Computed values

| Formula | Space group | Case | Method | ΔEf [eV atom⁻¹] | experiment |
|---|---|---|---|---|---|
| B₄Ga₂LaNb₃ | Pmmm | - | r2SCAN meta-GGA | -0.65 | - |
| HfMn2B4 | Immm | - | r2SCAN meta-GGA | -0.63 | - |
| FeInIrS5 | C2/m | - | HSE06+D3 | -0.63 | - |
| CoMnN₂ | I-42d | - | r2SCAN meta-GGA | -0.25 | - |
| rhombohedral barium cerate | R-3c | - | r2SCAN meta-GGA | -3.42 | BaCeO3 (Pnma): formation enthalpy = -1686.5 kJ/mol (298.15 K, calorimetry) |
| CoAgSnGe2 | P21 | - | r2SCAN meta-GGA | 0.06 | - |
| CdO | Pm-3m | - | r2SCAN meta-GGA | -0.83 | CdO (monteponite, Fm-3m): formation enthalpy = -258.2 kJ/mol |
| lanthanum nickel manganite | C2 | - | r²SCAN+U | -2.81 | - |
| Cu₂Ge₂Te₃ | P-1 | - | r²SCAN+rVV10 | -0.08 | - |
| BiCu₄O₄ | P4/nmm | - | r²SCAN+rVV10 | -0.69 | - |
| AcGeNi₂ | R-3m | - | r2SCAN meta-GGA | -0.52 | - |
| As₂₅CaFe₈ | Pm-3 | - | r2SCAN meta-GGA | -0.11 | - |
| AgO₅RuTa | Pca2₁ | - | r2SCAN meta-GGA | -1.76 | - |
| CaTiInSi2 | Cmc21 | - | r2SCAN meta-GGA | -0.37 | - |
| MgMn₃Ni₂O₈ | P2/m | - | r²SCAN+U | -1.89 | - |
| Mg₅NaNi₂O₈ | C2/m | - | r²SCAN+U | -2.38 | - |
| Al2HfSe5 | Cmcm | - | r²SCAN+rVV10 | -1.16 | - |
| Na2ZnSn | Cmcm | - | r2SCAN meta-GGA | -0.21 | - |
| AsBrO₄Te | P-1 | - | r²SCAN+rVV10 | -1.05 | - |
| Pr2B4O8ICl | P-1 | - | r²SCAN+rVV10 | -2.85 | - |
| gillespite II (BaFeO₁₀Si₄) | - | - | r²SCAN+U | -3.00 | - |
| Fe2Ti2O7 | Cm | - | r²SCAN+U | -2.44 | - |
| RuSb | Pnma | no spin | r²SCAN+rVV10 | -0.16 | - |
| Sr2Mg3ZnP4 | Pm | - | LAK | -1.05 | - |
| La5Cu2As | P21/c | no spin | r2SCAN meta-GGA | -0.46 | - |
| Be₁₉N₁₀S₂Si | P6₃/mmc | - | r2SCAN meta-GGA | -0.92 | - |
| Sr3Au2O4 | P21/c | - | r2SCAN meta-GGA | -2.06 | - |
| MgSb₄Te₄ | P-3m1 | - | r²SCAN+rVV10 | -0.28 | - |
| GeMn₂O₆W | P-1 | - | HSE06 hybrid DFT | -1.82 | - |
| Sb2Po2S | R-3m | - | r²SCAN+D4 | -0.12 | - |
| L10 FeGaNi₂ | I4/mmm | - | r2SCAN meta-GGA | -0.24 | - |
| Ge₃W₇ | P4/mmm | - | r2SCAN meta-GGA | 0.33 | - |